Calculated properties

r2SCAN+rVV10 predicts that a-Hf0.95Al0.05O1.98 (remark: a learned potential made the glass) has a mean Born charge (Al) of 3.18 e, a mean Born charge (Hf) of 4.96 e and a mean Born charge (O) of -2.47 e.

r2SCAN+rVV10 predicts that a-Ta0.83Bi0.17O2.33 (remark: a learned potential made the glass) has a mean Born charge (Bi) of 4.43 e, a mean Born charge (O) of -2.54 e and a mean Born charge (Ta) of 6.24 e.

r2SCAN+rVV10 predicts that a-Si0.66Zr0.23Zn0.11O1.89 (remark: a learned potential made the glass) has a mean Born charge (O) of -1.85 e, a mean Born charge (Si) of 3.40 e, a mean Born charge (Zn) of 2.04 e and a mean Born charge (Zr) of 4.44 e.

r2SCAN+rVV10 gives amorphous Sb8Se92 (remark: a learned potential made the glass) a mean Born charge (Sb) of 2.66 e and a mean Born charge (Se) of -0.23 e.

r2SCAN+rVV10 gives amorphous Al57Si20B16Sr7 oxide (remark: a learned potential made the glass) a mean Born charge (Al) of 2.73 e, a mean Born charge (B) of 2.12 e, a mean Born charge (O) of -1.72 e, a mean Born charge (Si) of 3.13 e and a mean Born charge (Sr) of 2.48 e.

r2SCAN+rVV10 predicts that amorphous Ge36In5Se59 (remark: a learned potential made the glass) has a mean Born charge (Ge) of 2.26 e, a mean Born charge (In) of 3.01 e and a mean Born charge (Se) of -1.64 e.

r2SCAN+rVV10 predicts that amorphous Hf71Ti14Al9Zr6 oxide (remark: a learned potential made the glass) has a mean Born charge (Al) of 3.13 e, a mean Born charge (Hf) of 5.02 e, a mean Born charge (O) of -2.45 e, a mean Born charge (Ti) of 4.72 e and a mean Born charge (Zr) of 5.03 e.

r2SCAN+rVV10 predicts that a-In0.5Si0.3W0.2O1.95 (remark: a learned potential made the glass) has a mean Born charge (In) of 3.39 e, a mean Born charge (O) of -1.90 e, a mean Born charge (Si) of 3.33 e and a mean Born charge (W) of 4.92 e.

r2SCAN+rVV10 gives a-Ta0.74Mg0.19Al0.07O2.15 (remark: a learned potential made the glass) a mean Born charge (Al) of 3.31 e, a mean Born charge (Mg) of 2.27 e, a mean Born charge (O) of -2.36 e and a mean Born charge (Ta) of 5.95 e.

r2SCAN+rVV10 gives amorphous Hf58La21Ti21 oxide (remark: a learned potential made the glass) a mean Born charge (Hf) of 5.01 e, a mean Born charge (La) of 4.33 e, a mean Born charge (O) of -2.54 e and a mean Born charge (Ti) of 4.67 e.

r2SCAN+rVV10 gives a-Si-C-H-N (30 at.% C, 10 at.% H and 7 at.% N, balance Si, 2.502 g/cm3) (remark: a learned potential made the glass) a mean Born charge (C) of -2.77 e, a mean Born charge (H) of -0.68 e, a mean Born charge (N) of -3.11 e and a mean Born charge (Si) of 2.08 e.

r2SCAN+rVV10 predicts that a-Si0.63La0.37O1.81 (remark: a learned potential made the glass) has a mean Born charge (La) of 3.99 e, a mean Born charge (O) of -1.93 e and a mean Born charge (Si) of 3.23 e.

r2SCAN+rVV10 predicts that 56Al2O3–44Nb2O5 glass (mol%) (remark: a learned potential made the glass) has a mean Born charge (Al) of 3.15 e, a mean Born charge (Nb) of 5.28 e and a mean Born charge (O) of -2.11 e.

r2SCAN+rVV10 predicts that a-Ga–O (40 at.% Ga and 60 at.% O) (remark: a learned potential made the glass) has a mean Born charge (Ga) of 2.97 e and a mean Born charge (O) of -1.98 e.

r2SCAN+rVV10 predicts that amorphous Zr29Ti28Sr23Si20 oxide (remark: a learned potential made the glass) has a mean Born charge (O) of -2.23 e, a mean Born charge (Si) of 3.51 e, a mean Born charge (Sr) of 2.62 e, a mean Born charge (Ti) of 4.39 e and a mean Born charge (Zr) of 4.89 e.

r2SCAN+rVV10 gives a-Si0.5B0.22Li0.18Al0.1O1.57 (remark: a learned potential made the glass) a mean Born charge (Al) of 2.67 e, a mean Born charge (B) of 2.19 e, a mean Born charge (Li) of 1.06 e, a mean Born charge (O) of -1.61 e and a mean Born charge (Si) of 3.16 e.

r2SCAN+rVV10 predicts that amorphous aluminum oxynitride (N/(N+O) = 0.47) (remark: a learned potential made the glass) has a mean Born charge (Al) of 2.67 e, a mean Born charge (N) of -2.34 e and a mean Born charge (O) of -2.06 e.

r2SCAN+rVV10 predicts that amorphous As39S61 (remark: a learned potential made the glass) has a mean Born charge (As) of 1.90 e and a mean Born charge (S) of -1.23 e.

r2SCAN+rVV10 predicts that amorphous silicon aluminum oxynitride (Al/(Si+Al) = 0.31, N/(N+O) = 0.5) (remark: a learned potential made the glass) has a mean Born charge (Al) of 2.81 e, a mean Born charge (N) of -2.27 e, a mean Born charge (O) of -1.92 e and a mean Born charge (Si) of 3.22 e.

r2SCAN+rVV10 predicts that amorphous Zn55Sn30In15 oxide (remark: a learned potential made the glass) has a mean Born charge (In) of 3.27 e, a mean Born charge (O) of -2.07 e, a mean Born charge (Sn) of 3.92 e and a mean Born charge (Zn) of 2.14 e.

r2SCAN+rVV10 gives a-Ti0.73Bi0.27O1.87 (remark: a learned potential made the glass) a mean Born charge (Bi) of 4.61 e, a mean Born charge (O) of -2.71 e and a mean Born charge (Ti) of 5.22 e.

r2SCAN+rVV10 gives amorphous Si75Al25 oxynitride with 73% N (remark: a learned potential made the glass) a mean Born charge (Al) of 2.81 e, a mean Born charge (N) of -2.35 e, a mean Born charge (O) of -2.03 e and a mean Born charge (Si) of 3.22 e.

r2SCAN+rVV10 gives a-Sn0.13Ge0.05Sb0.06Se0.76 (remark: a learned potential made the glass) a mean Born charge (Ge) of 2.54 e, a mean Born charge (Sb) of 2.74 e, a mean Born charge (Se) of -0.91 e and a mean Born charge (Sn) of 3.10 e.

r2SCAN+rVV10 gives a-Ta0.63Si0.24Ti0.13O2.31 (remark: a learned potential made the glass) a mean Born charge (O) of -2.30 e, a mean Born charge (Si) of 3.89 e, a mean Born charge (Ta) of 5.98 e and a mean Born charge (Ti) of 4.81 e.

r2SCAN+rVV10 predicts that a-In0.7Ge0.3O1.65 (remark: a learned potential made the glass) has a mean Born charge (Ge) of 3.49 e, a mean Born charge (In) of 3.30 e and a mean Born charge (O) of -2.04 e.

r2SCAN+rVV10 gives a-Ga0.17As0.5Se0.33 (remark: a learned potential made the glass) a mean Born charge (As) of 0.33 e, a mean Born charge (Ga) of 2.59 e and a mean Born charge (Se) of -1.81 e.

r2SCAN+rVV10 predicts that amorphous Ti49Hf28Ta23 oxide (remark: a learned potential made the glass) has a mean Born charge (Hf) of 5.40 e, a mean Born charge (O) of -2.55 e, a mean Born charge (Ta) of 6.23 e and a mean Born charge (Ti) of 5.03 e.

r2SCAN+rVV10 predicts that a-In0.77Sn0.18Zr0.05O1.61 (remark: a learned potential made the glass) has a mean Born charge (In) of 3.30 e, a mean Born charge (O) of -2.17 e, a mean Born charge (Sn) of 3.99 e and a mean Born charge (Zr) of 4.88 e.

r2SCAN+rVV10 predicts that amorphous Si30Te50Se20 (remark: a learned potential made the glass) has a mean Born charge (Se) of -1.38 e, a mean Born charge (Si) of 1.90 e and a mean Born charge (Te) of -0.58 e.

r2SCAN+rVV10 predicts that a-In0.7Sn0.3Ox (remark: a learned potential made the glass) has a mean Born charge (In) of 3.29 e, a mean Born charge (O) of -2.12 e and a mean Born charge (Sn) of 3.98 e.

r2SCAN+rVV10 predicts that a-In0.77Sn0.23Ox (remark: a learned potential made the glass) has a mean Born charge (In) of 3.28 e, a mean Born charge (O) of -2.13 e and a mean Born charge (Sn) of 4.02 e.

r2SCAN+rVV10 gives a-Sn0.49In0.35Ge0.16O1.82 (remark: a learned potential made the glass) a mean Born charge (Ge) of 3.66 e, a mean Born charge (In) of 3.38 e, a mean Born charge (O) of -2.07 e and a mean Born charge (Sn) of 4.11 e.